1. orthorhombic MgCoAs (space group Pnma, No. 62), (010) slab, 9.8 Å film: PBEsol density of states within about 0.2 eV of the Fermi energy 0.650 states/eV per atom
2. rhombohedral Co (space group R-3m, No. 166), (0001) slab, 14.7 Å film: LDA density of states within about 0.2 eV of the Fermi energy 1.155 states/eV per atom, largest atomic spin magnetic moment 1.865 Bohr magnetons
3. orthorhombic ScZnSn (space group Pnma, No. 62), (010) slab, 8.6 Å film: HSEsol density of states within about 0.2 eV of the Fermi energy 0.442 states/eV per atom
4. La2Au2Ga (space group P4/mbm), (100) surface, 11.8 Å film: r²SCAN density of states within about 0.2 eV of the Fermi energy 0.800 states/eV per atom
5. WIr3, (100) film, about 9 Å thick ({0001} on the underlying hexagonal axes), with Ni for the outermost Ir: HISS density of states within about 0.2 eV of the Fermi energy 0.519 states/eV per atom
6. SrCaInN (space group Cmcm), (001) surface, 9.9 Å film: BEEF-vdW density of states within about 0.2 eV of the Fermi energy 0.504 states/eV per atom
7. rhombohedral Ba2Pd6GaAl (space group R-3, No. 148), (11-20) slab, 6.6 Å film: r²SCAN density of states within about 0.2 eV of the Fermi energy 0.438 states/eV per atom
8. hexagonal Yb5Si3 (space group P63/mcm, No. 193), (10-11) slab, 11.9 Å film: r²SCAN (remark: doubtful) density of states within about 0.2 eV of the Fermi energy 4.667 states/eV per atom
9. Ag3CuAl3 (space group I4mm), (110) surface, 4.2 Å film: PBEsol (remark: doubtful) density of states within about 0.2 eV of the Fermi energy 0.302 states/eV per atom
10. rhombohedral Mg4NiAu2 (space group R-3m, No. 166), (10-10) slab, 6.4 Å film: LDA density of states within about 0.2 eV of the Fermi energy 0.449 states/eV per atom
11. TaPt (space group P4/mmm), (110) surface, 9.9 Å film: HSE06 density of states within about 0.2 eV of the Fermi energy 0.549 states/eV per atom
12. orthorhombic Sc2InN (space group Cmcm, No. 63), (001) slab, 11.2 Å film: BLYP density of states within about 0.2 eV of the Fermi energy 0.634 states/eV per atom
13. rhombohedral BaSrPdAl (space group R3m, No. 160), (11-20) slab, 8.8 Å film: HSE06 density of states within about 0.2 eV of the Fermi energy 0.820 states/eV per atom
14. cubic TaNbMoMn (space group F-43m, No. 216), (110) slab, 11.0 Å film: r²SCAN density of states within about 0.2 eV of the Fermi energy 0.671 states/eV per atom, spin polarization around the Fermi energy -21.75 %, largest atomic spin magnetic moment 3.623 Bohr magnetons
15. orthorhombic Au4Si (space group C2221, No. 20): LDA density of states within about 0.2 eV of the Fermi energy 0.100 states/eV per atom
16. monoclinic Hf2CuGe (space group P21/m, No. 11), (001) slab, 14.0 Å film: r²SCAN density of states within about 0.2 eV of the Fermi energy 0.725 states/eV per atom
17. GeSi6C (space group R3m): BLYP density of states within about 0.2 eV of the Fermi energy 0.041 states/eV per atom
18. tetragonal Y8Al (space group I4/mmm, No. 139), (110) slab, 14.8 Å film: r²SCAN density of states within about 0.2 eV of the Fermi energy 1.642 states/eV per atom
19. BaAu2GaSi (space group P4/nmm), (100) surface, 4.5 Å film: PBEsol (remark: doubtful) density of states within about 0.2 eV of the Fermi energy 0.472 states/eV per atom
20. orthorhombic Fe3Al2 (space group Fdd2, No. 43), (100) slab, 6.4 Å film: r²SCAN (remark: doubtful: the cells may differ in a second way, such as a distortion that only some of them made, so their differences needn't come from the stated change) density of states within about 0.2 eV of the Fermi energy 0.631 states/eV per atom, spin polarization around the Fermi energy -35.73 %, largest atomic spin magnetic moment 2.708 Bohr magnetons
21. cubic HfAgCuIn (space group F-43m, No. 216): LDA density of states within about 0.2 eV of the Fermi energy 0.350 states/eV per atom, Fermi velocity averaged over the Fermi surface 7.021 10⁵ m/s
22. Zr3NbS8 (space group R-3m), sheet, 1 layer: r²SCAN density of states within about 0.2 eV of the Fermi energy 0.429 states/eV per atom
23. tetragonal ScPd2In7 (space group I4/mmm, No. 139): HSE06 density of states within about 0.2 eV of the Fermi energy 0.267 states/eV per atom
24. Au4InSn2 (space group Pbam), (010) surface, 15.6 Å film: PBEsol density of states within about 0.2 eV of the Fermi energy 0.330 states/eV per atom